Nb2O5 (niobium(V) oxide) [I-4] by r2SCAN (remark: without LO-TO splitting) -> highest zone-center phonon frequency 989 cm⁻¹ [experiment: Nb2O5 (H, P2/m): highest zone-centre phonon 995 cm⁻¹ (298 K)]
NbW2B4 [Immm] by r²SCAN, from the optical spectrum -> plasma energy of the free electrons 6.35 eV
Cs2SnF6 (cesium hexafluorostannate) [P-3m1] by r²SCAN with independent particles and HSE06's gap, at long wavelengths -> long-wave birefringence by independent particles 0.012, long-wave refractive index by independent particles 1.49
KBr3 (potassium tribromide) [Pnnm] by r²SCAN+rVV10 -> density 3.20 g/cm³, energy above competing phases 35 meV/atom, cohesive energy 2.34 eV/atom
Nb3Re [Fm-3m] by r2SCAN -> volume 17 Å³ per atom
C49 zirconium disilicide by r2SCAN -> phonon-limited resistivity at 300 K along the best direction 12.49 μΩ cm, ratio of the highest to the lowest resistivity by direction 2.79, phonon-limited resistivity at 77 K by Ziman's formula in r2SCAN 1.39 μΩ cm, rise of the phonon-limited resistivity with temperature at 300 K in r2SCAN 0.411 % per K, Drude lifetime of the electrons at 300 K in r2SCAN 20.6 fs, plasma energy in r2SCAN 3.74 eV
Li3Ni5FeO9 [C2/m] by r²SCAN+U, harmonic -> mean phonon frequency by r2SCAN+U 345 cm⁻¹, top of the phonon spectrum by r2SCAN+U 589 cm⁻¹, zero-point energy by r2SCAN+U 64.1 meV per atom
CuScCl4 [Pc] by r²SCAN+D4 -> density 2.99 g/cm³, energy above competing phases 48 meV/atom
LuCu4Ga [F-43m] by r2SCAN -> volume 14 Å³ per atom
Ag2WS4 [I-4] by TASK -> calculated excess of the least direct gap over the band gap in TASK 0.78 eV
TlNbOBr4 [C2] by r²SCAN+rVV10 (remark: or more) -> electron mass in the heaviest direction 50 mₑ
NaAlSi2 [I-42d] by r2SCAN -> calculated least direct gap 0.54 eV
NiPd2Te2 [Ibam] by r2SCAN -> calculated band gap 0.0 eV
BaIrP [P2_13] by phonons alone in PBEsol, at 300 K -> mean free path of electrons at 300 K 6.4 nm
Li2Sr2As2Te [R-3m], gap: HSE06, wavelength: 589, thickness: 500 by an independent-particle absorption spectrum (PBE, shifted to HSE06's gap) -> calculated height of the onset of absorption above the band gap 0.03 eV, spread of the onset of absorption between polarisations 0.33 eV
Zr2CuSb3 [P-4m2] by PBEsol -> resistivity at 300 K 44 μΩ cm